DFT results

Within r2SCAN+rVV10, the rubidium copper vanadium telluride RbCuVTe₃ (P2₁/m, #11) is found to have a per-atom electron population of the occupied Rb(4p) states of 6.0, a normalized first moment of the occupied Rb 4p projected density of states about the VBM of -11.69 eV, a per-atom electron population of the occupied Cu(3d) states of 9.8, a normalized first moment of the occupied Cu 3d projected density of states about the VBM of -2.72 eV, a per-atom electron population of the occupied V(3d) states of 3.8 and a normalized first moment of the occupied V 3d projected density of states about the VBM of -1.39 eV.
C₂SSnY₄ (P6̄m2, #187) was studied in r2SCAN, where its per-atom electron population of the occupied Y(4d) states equals 1.8, its per-atom electron population of the occupied Sn(5s) states equals 1.5, its occupied Sn 5s band center relative to the Fermi level equals -6.93 eV, its per-atom electron population of the occupied Sn(5p) states equals 2.8, its occupied Sn 5p band center relative to the Fermi level equals -1.75 eV and its per-atom electron population of the occupied C(2p) states equals 3.4.